First-principles data

When LaYLuAlO6 (R3) ((1,1) superlattice) is calculated with GGA-PBEsol, the directional harmonic mean hole mass ⟨1/mh*⟩⁻¹ is 2.682 mₑ.
When MgCu2Sn (P63/mmc) is calculated with MACE-MPA-0 (machine-learned potential), the C44 is 13.65 GPa.
We ran LDA+SOC on a two-dimensional structure of Ga2TeSe (untwisted bilayer, Te facing a hollow of the other layer) (remark: doubtful) and found that its electron affinity χ is 4.8 eV.
We ran WC on Ti2PdPtGeSi (P-4m2) ((2,2) superlattice) and found that its directional harmonic mean hole mass ⟨1/mh*⟩⁻¹ is 0.791 mₑ.
We ran LDA on perovskite Ti3AlC (remark: doubtful: it includes the strain energy of another functional's geometry) and found that its heat of formation is -0.7 eV/atom.
When SrMg2N2 (P-3m1) is calculated with GGA-PBE, the conduction-band effective mass is 0.19 mₑ.
When MnCrRhCo (P4/nmm) ((1,1) superlattice) is calculated with RPBE (remark: doubtful: it includes the strain energy of another functional's geometry), the heat of formation is 0.0 eV/atom.
We ran PBE+D3(BJ) on a two-dimensional structure of TaSSe (parallel bilayer, Se-on-Ta stacking) and found that its average DOS within approximately ±0.2 eV of the Fermi level is 0.768 states/eV per atom and its interlayer binding energy of the bilayer is 0.536 J/m2.
We ran HSE03 on a two-dimensional structure of ScSbSe2Te and found that its computed band-gap energy is 0.9 eV.
When CoNiCu (P3m1) is calculated with LDA, the average DOS within approximately ±0.4 eV of the Fermi level is 1.096 states/eV per atom, the spin polarization near EF is -58.19 % and the maximum spin magnetic moment on a single atom is 1.527 μ_B.
When a two-dimensional structure of PtSe2 (platinum diselenide) (180°-twisted bilayer with Se directly above non-interfacial Se) is calculated with LDA (remark: doubtful), the E_vac − E_VBM is 5.1 eV.
When FeCoPt2Pd2Ni2 (Pmmm) ((2,2) superlattice) is calculated with GGA-PBE, the heat of formation is -0.1 eV/atom.
When a sheet of GaSb (two layers, parallel, Sb over Sb) is calculated with r²SCAN+D3(BJ), the work function is 4.4 eV.
We ran GGA-PBEsol on SrPbBiTaO6 (Cm) ((1,1) superlattice) and found that its volume per atom is 17 Å³/atom.
When a two-dimensional structure of Sb2Se2Te (bilayer, parallel stacking, Se over Se) is calculated with LDA, the computed lowest direct band-gap energy E_dir is 0.402 eV.
We ran HSE06@PBE on a two-dimensional structure of InGaS2 (two monolayers stacked with a 180° twist, sulfur over hollow sites) and found that its computed lowest direct band-gap energy E_dir is 2.240 eV.
When PbSi2Ge3 (Imm2) is calculated with optB86b-vdW, the average DOS within approximately ±0.4 eV of the Fermi level is 0.095 states/eV per atom.
When BiOCl (bismuthyl chloride) (P4/nmm) is calculated with SevenNet-0 (machine-learned potential) (remark: doubtful: it relaxed to a cell whose proportions differ from the given one's by over 8%), the heat of formation is -1.3 eV/atom. Experimentally, it has a formation enthalpy of -365.3 kJ/mol (E0_1 type, 298 K).
We ran LDA on a two-dimensional structure of HfTe2 (hafnium ditelluride) (two stacked monolayers, same orientation, tellurium above deeper-lying tellurium) and found that its average DOS within approximately ±0.2 eV of the Fermi level is 0.279 states/eV per atom.
We ran GGA-PBE on Cs2Na2TeS (P4mm) (1 + 1 superlattice) and found that its heat of formation is -1.0 eV/atom.
When WMoSe2S2 (P-6m2) ((2,2) superlattice) is calculated with GFN1-xTB (tight binding) (remark: doubtful: it relaxed to a cell whose proportions differ from the given one's by over 8%), the directional harmonic mean hole mass ⟨1/mh*⟩⁻¹ is 1.087 mₑ, the isotropic shear modulus μ (Hill approximation) is 33.10 GPa, the isotropic Young's modulus in the Voigt–Reuss–Hill (VRH) scheme is 82.84 GPa, the C11 is 166.1 GPa, the C12 is 30.80 GPa and the C13 is 10.68 GPa.
We ran PBE+D3(BJ) on a two-dimensional structure of GeSe2 (germanium diselenide) (bilayer, 180° twist, Se on top of Se) and found that its average DOS within approximately ±0.2 eV of the Fermi level is 0.298 states/eV per atom and its interlayer binding energy of the bilayer is 0.234 J/m2.
We ran PBE+D3(BJ) on a two-dimensional structure of SnSSe (bilayer, one layer rotated by 180°, Se directly above S) (remark: doubtful) and found that its electron affinity χ is 5.7 eV.
When TiCrN2 (P4/nmm) ((2,2) superlattice) is calculated with GGA-PBE (remark: not the ground state), the magnetic moment per atom is 0.6 μB/atom.
We ran GGA-PBEsol on PbBrCl (lead chlorobromide) (Cmmm) ((1,1) superlattice) and found that its conduction-band effective mass is 0.31 mₑ.
We ran SevenNet-0 (machine-learned potential) on YScIn2Al2N6 (P3m1) ((1,1) superlattice) and found that its heat of formation is -0.8 eV/atom.
We ran PBE+D3(BJ) on a sheet of SnSb2Se2Te2 (two layers, parallel, Te over Te) and found that its a-axis length is 4.166 Å, its mean nearest-neighbour distance is 2.923 Å, its distance between the outermost atomic planes is 24.96 Å and its centre-to-centre interlayer spacing is 14.35 Å.
When Cu3TeSe (P4mm) ((1,1) superlattice) is calculated with PET-OMat-S (machine-learned potential), the volume per atom is 18 Å³/atom.
We ran GGA-PBEsol on NbWGe2Si2 (Cmmm) (remark: doubtful: it includes the strain energy of another functional's geometry) and found that its heat of formation is -0.3 eV/atom.
When Ge4S2TeSe (Pm) ((1,1) superlattice) is calculated with LDA (remark: doubtful: it includes the strain energy of another functional's geometry), the heat of formation is -0.2 eV/atom.
We ran GGA-PBEsol on Ag3Au3Sn2 (P-6m2) and found that its volume per atom is 18 Å³/atom.
When a two-dimensional structure of PbBr2 (lead dibromide) (180°-twisted bilayer with Br directly above non-interfacial Br) is calculated with r²SCAN+rVV10, the E_vac − E_VBM is 7.3 eV.